Relaxed structures from a DFT study of Si on B's site at the As core of the 30° Shockley partial in BAs (F-43m)

They can include metastable forms and reference structures, such as a clean host or a free molecule. Learned potentials proposed many of the starting structures, and made any amorphous part.

The defect in the dipole's cell (As288B287Si), relaxed in r2SCAN:
576
Lattice="18.0959 -16.6167 0.8433 17.1672 16.6167 -0.6945 0 0 13.5337" pbc="T T T"
As 10.565 7.961 -0.265
B 12.536 8.642 -0.168
B 24.263 8.65 -0.217
B 14.582 3.105 -0.058
As 14.531 5.178 -0.115
As 20.402 5.181 -0.095
B 16.486 5.865 -0.093
B 22.341 5.881 -0.14
As 16.466 7.938 -0.105
As 22.323 7.944 -0.15
B 18.42 8.623 -0.101
As 12.548 10.723 -0.147
As 18.423 10.693 -0.077
B 14.522 11.4 -0.085
B 20.374 11.376 -0.097
As 18.514 2.415 -0.021
B 20.448 3.112 -0.048
As 20.391 13.443 -0.037
As 14.568 13.474 -0.014
B 16.539 14.167 0.012
As 10.867 -0.382 0.124
As 16.673 -0.35 0.086
B 12.78 0.331 0.073
B 18.601 0.342 0.066
B 10.942 -2.456 0.231
B 22.658 -2.408 0.224
As 9.037 -3.205 0.348
As 24.713 -5.854 0.382
B 9.047 -5.252 0.377
As 26.688 -3.018 0.422
As 7.095 -5.918 0.492
B 26.684 -5.131 0.473
B 5.161 -2.5 0.633
B 28.706 -2.375 0.775
B 3.271 0.356 0.859
As 5.112 -0.422 0.97
As 34.755 -0.355 0.984
B 32.844 0.352 1.026
As 3.544 2.434 1.024
B 5.558 3.131 1.137
As 28.85 -0.297 1.159
As 5.598 5.204 1.183
B 29.115 3.184 1.297
As 29.142 5.233 1.324
B 7.593 5.858 1.327
B 25.255 5.918 1.44
As 25.242 7.968 1.445
B 9.571 8.664 1.393
As 9.652 2.372 1.504
As 27.182 2.522 1.487
As 11.571 5.174 1.498
As 23.325 5.198 1.538
As 13.52 7.947 1.54
As 21.438 2.423 1.644
B 11.611 3.094 1.567
B 23.363 3.13 1.581
As 17.473 5.176 1.609
B 13.534 5.868 1.559
B 19.42 5.866 1.598
As 19.398 7.934 1.586
B 15.484 8.63 1.582
B 21.345 8.623 1.555
As 15.493 10.706 1.609
As 21.343 10.686 1.576
B 17.455 11.392 1.626
As 7.958 -0.483 1.687
B 21.537 0.35 1.728
As 15.578 2.413 1.659
B 17.523 3.104 1.658
As 17.491 13.467 1.693
B 19.445 14.162 1.685
As 13.746 -0.356 1.789
As 19.605 -0.348 1.759
As 25.399 -0.295 1.751
B 9.827 0.31 1.772
B 15.679 0.34 1.763
As 15.789 -14.173 1.861
B 17.747 -13.475 1.854
As 17.8 -11.402 1.913
B 19.763 -10.713 1.934
B 15.87 -7.944 1.946
As 15.854 -5.875 1.93
B 17.801 -5.185 1.922
As 11.906 -3.131 1.93
As 17.756 -3.113 1.87
B 13.837 -2.429 1.874
B 19.701 -2.421 1.869
B 13.917 -10.698 1.959
As 13.923 -8.634 1.974
As 19.783 -8.637 1.954
B 21.748 -7.95 1.999
As 21.741 -5.871 1.976
B 11.946 -5.2 1.977
B 23.703 -5.174 2.038
As 23.67 -3.093 1.966
B 8.043 -2.501 2.041
B 25.621 -2.358 2.023
As 25.7 -8.659 2.145
B 10.024 -7.965 2.065
As 10.01 -5.908 2.062
As 27.679 -5.854 2.21
B 6.121 -5.252 2.216
B 27.166 0.57 2.175
As 6.131 -3.203 2.262
B 29.664 -5.193 2.377
As 29.704 -3.112 2.453
B 31.705 -2.441 2.529
As 2.337 -0.357 2.539
B 6.294 0.318 2.568
B 0.43 0.351 2.572
As 31.895 -0.355 2.702
B 30.02 0.348 2.781
As 6.54 2.388 2.821
As 30.08 2.451 2.931
B 28.171 5.927 3.031
B 8.575 3.027 3.104
B 26.211 3.288 3.138
As 8.58 5.137 3.066
As 26.21 5.293 3.129
As 10.555 7.952 3.12
B 10.556 5.853 3.154
B 22.346 5.876 3.243
As 22.324 7.939 3.233
B 12.529 8.637 3.218
B 24.27 8.63 3.168
As 12.542 10.723 3.241
As 12.62 2.401 3.302
As 24.328 2.459 3.277
B 14.574 3.101 3.326
B 20.454 3.108 3.334
As 14.527 5.176 3.269
As 20.406 5.178 3.288
B 16.483 5.864 3.291
As 16.466 7.938 3.278
B 18.421 8.626 3.282
As 18.427 10.698 3.306
B 14.517 11.399 3.303
B 20.38 11.387 3.286
As 20.411 13.461 3.346
B 18.617 0.342 3.442
B 24.364 0.369 3.389
As 18.518 2.414 3.36
As 14.559 13.475 3.378
B 16.53 14.167 3.403
As 18.696 -14.175 3.538
B 16.764 -2.423 3.547
As 10.781 -0.38 3.515
As 16.681 -0.35 3.46
As 22.481 -0.337 3.457
B 12.726 0.328 3.462
B 14.847 -13.465 3.578
B 20.677 -13.477 3.566
As 14.883 -11.396 3.631
As 20.735 -11.403 3.629
B 16.833 -10.707 3.614
As 16.847 -8.636 3.633
B 18.801 -7.947 3.64
As 18.789 -5.875 3.623
B 14.871 -5.188 3.619
B 20.743 -5.186 3.647
As 14.826 -3.118 3.569
As 20.699 -3.113 3.587
B 10.913 -2.448 3.619
B 22.645 -2.407 3.61
B 22.711 -10.715 3.7
As 11.004 -8.642 3.735
As 22.735 -8.635 3.711
B 12.947 -7.946 3.674
As 12.93 -5.883 3.659
B 24.711 -7.951 3.803
As 24.715 -5.855 3.765
B 9.028 -5.219 3.771
As 8.992 -3.147 3.751
As 26.702 -3.032 3.8
As 7.093 -5.93 3.879
B 26.69 -5.137 3.854
B 5.194 -2.472 4.003
B 27.226 0.565 3.999
B 28.733 -2.392 4.138
As 5.297 -0.384 4.193
B 3.377 0.342 4.221
As 34.726 -0.355 4.398
As 28.981 -0.319 4.42
B 32.81 0.352 4.443
As 3.551 2.429 4.405
B 5.551 3.115 4.491
B 29.135 3.191 4.644
As 5.598 5.192 4.557
As 27.213 2.514 4.717
As 29.148 5.236 4.691
B 7.585 5.854 4.711
As 25.243 7.963 4.848
B 9.567 8.662 4.778
As 9.62 2.348 4.888
B 11.593 3.079 4.948
As 11.56 5.162 4.881
As 23.322 5.197 4.93
B 13.527 5.861 4.941
B 25.254 5.916 4.853
As 13.517 7.941 4.923
B 21.343 8.621 4.937
As 25.525 -0.28 5.012
As 15.581 2.412 5.037
As 21.434 2.422 5.035
B 17.524 3.104 5.038
B 23.358 3.13 4.972
As 17.473 5.175 4.99
B 19.42 5.865 4.979
As 19.397 7.933 4.968
B 15.482 8.626 4.965
As 15.495 10.702 4.991
As 21.341 10.684 4.96
B 17.457 11.391 5.008
B 15.686 0.339 5.131
B 21.519 0.349 5.134
As 17.497 13.465 5.073
B 19.454 14.162 5.063
B 17.742 -13.473 5.245
As 13.755 -0.359 5.152
As 19.597 -0.349 5.157
B 9.779 0.293 5.217
As 15.781 -14.173 5.254
As 17.797 -11.4 5.3
B 13.921 -10.696 5.336
B 19.761 -10.71 5.32
As 19.782 -8.635 5.339
B 15.871 -7.945 5.327
As 15.855 -5.877 5.311
B 17.801 -5.186 5.304
As 11.908 -3.136 5.304
As 17.756 -3.115 5.251
As 23.683 -3.081 5.344
B 13.838 -2.432 5.251
B 19.699 -2.422 5.254
As 13.926 -8.634 5.353
B 10.027 -7.976 5.441
B 21.748 -7.945 5.385
As 10.015 -5.924 5.431
As 21.744 -5.865 5.361
B 11.948 -5.206 5.355
B 23.71 -5.166 5.42
B 25.646 -2.345 5.386
As 25.697 -8.662 5.528
B 8.042 -2.541 5.519
As 27.675 -5.854 5.597
B 6.116 -5.255 5.598
As 6.12 -3.204 5.65
B 29.656 -5.188 5.767
As 29.69 -3.103 5.849
B 31.683 -2.434 5.92
As 2.384 -0.358 5.889
B 0.473 0.35 5.934
B 6.232 0.327 5.893
As 8.046 -0.551 5.953
As 31.793 -0.341 6.118
B 29.846 0.383 6.204
As 6.527 2.389 6.189
As 30.029 2.465 6.321
As 8.576 5.134 6.449
B 28.18 5.902 6.409
B 8.569 3.027 6.487
B 26.271 3.116 6.51
As 26.245 5.198 6.505
B 10.554 5.85 6.537
As 10.555 7.948 6.502
B 24.262 8.637 6.549
B 22.34 5.876 6.626
As 22.321 7.938 6.616
B 12.529 8.634 6.599
As 12.544 10.718 6.62
B 24.513 0.38 6.738
As 12.631 2.399 6.679
As 18.515 2.414 6.742
As 24.35 2.44 6.652
B 14.581 3.103 6.706
B 20.449 3.11 6.717
As 14.53 5.176 6.651
As 20.402 5.179 6.671
B 16.485 5.865 6.673
As 16.466 7.938 6.661
B 18.421 8.624 6.665
As 18.425 10.696 6.69
B 14.519 11.397 6.682
B 20.377 11.383 6.67
As 20.402 13.456 6.73
As 16.681 -0.352 6.838
As 22.561 -0.337 6.818
B 12.795 0.327 6.837
B 18.605 0.341 6.824
As 14.565 13.473 6.753
B 16.536 14.166 6.777
As 18.706 -14.176 6.918
B 20.68 -13.479 6.946
As 14.83 -3.123 6.947
B 16.765 -2.425 6.927
As 10.885 -0.385 6.896
B 14.823 -13.471 6.966
As 14.873 -11.398 7.016
As 20.737 -11.405 7.011
B 16.828 -10.709 6.999
As 16.844 -8.636 7.018
B 18.8 -7.947 7.025
As 12.933 -5.892 7.038
As 18.79 -5.873 7.007
B 14.872 -5.193 6.999
B 20.746 -5.182 7.031
As 20.705 -3.108 6.968
B 10.937 -2.469 7.006
B 22.658 -2.408 6.99
B 22.713 -10.724 7.079
As 11.006 -8.662 7.112
As 22.736 -8.64 7.093
B 12.948 -7.957 7.055
As 24.712 -5.854 7.15
As 9.043 -3.269 7.136
B 24.709 -7.952 7.186
B 9.056 -5.297 7.155
B 26.683 -5.131 7.24
As 26.687 -3.018 7.19
As 7.094 -5.938 7.258
B 5.179 -2.473 7.378
B 28.705 -2.375 7.542
As 5.227 -0.37 7.528
B 3.334 0.346 7.61
As 34.753 -0.355 7.749
B 32.841 0.353 7.793
As 3.545 2.43 7.791
As 28.848 -0.296 7.926
B 5.552 3.107 7.874
As 5.598 5.186 7.94
B 29.115 3.184 8.064
As 29.141 5.233 8.089
B 7.584 5.851 8.094
B 25.255 5.91 8.207
As 25.245 7.957 8.21
B 9.568 8.66 8.159
As 9.651 2.356 8.266
As 27.181 2.522 8.254
B 11.614 3.086 8.328
B 23.363 3.127 8.348
As 11.568 5.167 8.262
As 23.324 5.194 8.305
B 13.533 5.865 8.324
As 13.518 7.944 8.306
B 15.483 8.629 8.348
B 21.344 8.618 8.321
As 21.342 10.679 8.341
As 15.588 2.413 8.42
As 21.438 2.421 8.41
B 17.528 3.105 8.421
As 17.475 5.176 8.374
B 19.421 5.865 8.363
As 19.398 7.932 8.352
As 15.492 10.705 8.375
B 17.454 11.391 8.392
B 19.445 14.16 8.447
As 13.799 -0.361 8.533
As 19.605 -0.348 8.524
As 25.397 -0.295 8.519
B 15.712 0.34 8.515
B 21.536 0.349 8.494
As 17.491 13.466 8.456
As 15.788 -14.172 8.629
B 17.747 -13.473 8.622
As 17.757 -3.114 8.634
B 13.857 -2.436 8.633
B 19.701 -2.421 8.635
B 9.913 0.307 8.581
As 17.799 -11.401 8.682
B 13.917 -10.699 8.726
B 19.762 -10.714 8.702
As 13.923 -8.636 8.739
As 19.782 -8.638 8.723
B 15.87 -7.945 8.712
As 15.855 -5.876 8.695
As 21.74 -5.871 8.745
B 11.959 -5.22 8.738
B 17.801 -5.185 8.688
As 11.932 -3.151 8.686
As 23.668 -3.093 8.733
B 10.038 -8.004 8.823
B 21.746 -7.95 8.768
As 10.036 -5.967 8.815
B 23.702 -5.173 8.806
B 8.077 -2.618 8.846
B 25.62 -2.358 8.79
As 8.095 -0.586 8.8
As 25.697 -8.664 8.911
B 27.164 0.57 8.943
As 27.678 -5.856 8.976
B 6.12 -5.265 8.974
As 6.127 -3.218 9.014
B 29.663 -5.194 9.144
As 29.703 -3.113 9.22
B 6.274 0.302 9.199
B 31.704 -2.441 9.295
As 2.361 -0.361 9.28
B 0.446 0.348 9.323
As 31.894 -0.355 9.468
B 30.019 0.349 9.549
As 6.554 2.369 9.561
As 30.079 2.453 9.699
As 8.584 5.132 9.829
B 28.173 5.921 9.802
B 8.59 3.02 9.867
B 26.21 3.287 9.906
As 26.21 5.291 9.898
B 10.56 5.852 9.919
As 10.556 7.951 9.885
B 24.269 8.622 9.934
As 24.327 2.458 10.044
As 14.535 5.18 10.034
B 22.346 5.873 10.01
As 16.467 7.938 10.044
As 22.324 7.935 10
B 12.53 8.637 9.984
B 18.421 8.624 10.048
As 12.543 10.723 10.007
As 12.647 2.404 10.061
As 18.52 2.414 10.127
B 14.591 3.108 10.089
B 20.455 3.108 10.101
As 20.406 5.177 10.055
B 16.488 5.867 10.056
As 18.425 10.694 10.072
B 14.518 11.399 10.069
B 20.376 11.379 10.051
As 20.403 13.446 10.104
As 14.56 13.475 10.143
As 16.69 -0.351 10.228
As 22.478 -0.337 10.225
B 12.844 0.333 10.202
B 18.621 0.342 10.211
B 24.362 0.368 10.157
B 16.532 14.166 10.167
As 18.701 -14.178 10.304
B 14.846 -13.465 10.346
B 20.682 -13.482 10.334
As 14.835 -3.12 10.335
B 16.77 -2.424 10.314
As 10.961 -0.379 10.253
As 14.882 -11.395 10.399
As 20.736 -11.408 10.396
B 16.832 -10.707 10.382
As 16.845 -8.635 10.402
B 12.95 -7.952 10.442
B 18.8 -7.947 10.408
As 12.936 -5.89 10.427
As 18.787 -5.874 10.391
B 14.875 -5.19 10.386
B 20.742 -5.185 10.415
As 20.697 -3.113 10.355
B 10.958 -2.472 10.375
B 22.643 -2.407 10.378
B 22.714 -10.728 10.461
As 11.009 -8.653 10.506
As 22.737 -8.642 10.477
As 24.714 -5.856 10.531
B 9.068 -5.321 10.519
As 9.067 -3.3 10.488
B 24.71 -7.952 10.568
As 7.099 -5.94 10.64
B 26.689 -5.138 10.62
As 26.702 -3.032 10.566
B 5.18 -2.499 10.734
B 27.225 0.565 10.768
B 28.733 -2.392 10.904
As 5.259 -0.421 10.866
B 3.364 0.333 10.977
As 34.736 -0.356 11.155
As 28.981 -0.319 11.188
B 32.816 0.351 11.204
As 3.561 2.418 11.175
B 5.572 3.089 11.253
As 5.606 5.182 11.32
B 29.134 3.192 11.414
As 27.213 2.514 11.486
As 29.148 5.237 11.464
B 7.595 5.855 11.475
B 9.57 8.664 11.544
As 8.253 -0.634 11.593
As 9.669 2.355 11.647
As 11.575 5.173 11.644
B 25.254 5.917 11.622
As 25.243 7.964 11.618
B 11.622 3.093 11.71
B 23.357 3.131 11.74
As 23.322 5.198 11.699
B 13.538 5.868 11.706
B 19.422 5.867 11.746
As 13.522 7.945 11.689
As 19.399 7.935 11.735
B 15.485 8.629 11.731
B 21.347 8.625 11.703
As 21.346 10.689 11.724
As 25.524 -0.28 11.779
As 15.586 2.414 11.807
As 21.433 2.422 11.804
B 17.528 3.106 11.806
As 17.475 5.177 11.757
As 15.496 10.703 11.757
B 17.457 11.389 11.774
As 17.496 13.463 11.838
B 19.454 14.154 11.827
As 13.78 -0.358 11.932
As 19.594 -0.348 11.929
B 9.986 0.299 11.912
B 15.702 0.341 11.908
B 21.517 0.349 11.903
As 15.782 -14.174 12.02
B 17.743 -13.475 12.01
As 17.755 -3.113 12.022
B 13.852 -2.433 12.02
B 19.698 -2.421 12.023
As 17.798 -11.402 12.066
B 13.92 -10.695 12.106
B 19.762 -10.712 12.086
As 13.925 -8.633 12.125
As 19.783 -8.636 12.106
B 15.87 -7.943 12.097
As 15.854 -5.875 12.082
As 21.744 -5.867 12.127
B 11.955 -5.211 12.125
B 17.801 -5.185 12.073
As 11.926 -3.142 12.075
As 23.682 -3.082 12.111
B 10.032 -7.986 12.219
B 21.749 -7.948 12.15
As 10.026 -5.942 12.212
B 23.71 -5.167 12.186
B 8.108 -2.588 12.175
B 25.646 -2.345 12.153
As 25.7 -8.661 12.292
As 27.676 -5.852 12.362
B 6.124 -5.239 12.362
As 6.138 -3.177 12.396
B 29.658 -5.187 12.533
As 29.691 -3.102 12.615
B 31.686 -2.434 12.687
As 2.382 -0.368 12.651
B 0.474 0.347 12.696
As 31.798 -0.342 12.882
Si 6.583 0.201 12.861
B 29.85 0.382 12.97
As 6.614 2.521 13.004
As 30.03 2.464 13.088
As 8.61 5.168 13.213
B 28.179 5.908 13.185
B 8.64 3.078 13.259
B 26.271 3.118 13.278
As 26.245 5.201 13.275
B 10.576 5.873 13.303
As 24.35 2.441 13.42
B 24.513 0.381 13.506
As 12.633 2.404 13.451
As 22.561 -0.337 13.586
As 18.709 -14.179 13.683
B 14.823 -13.471 13.733
B 20.684 -13.481 13.71
As 14.826 -3.119 13.724
As 20.705 -3.108 13.736
B 16.762 -2.423 13.7
As 14.874 -11.399 13.783
As 20.739 -11.407 13.776
B 16.828 -10.71 13.766
B 22.717 -10.729 13.843
As 16.845 -8.636 13.785
B 12.946 -7.952 13.827
B 18.8 -7.947 13.791
As 12.929 -5.887 13.814
As 18.79 -5.873 13.774
B 14.87 -5.189 13.772
B 20.746 -5.183 13.797
As 11.003 -8.654 13.893
As 22.738 -8.642 13.857
B 24.711 -7.953 13.951
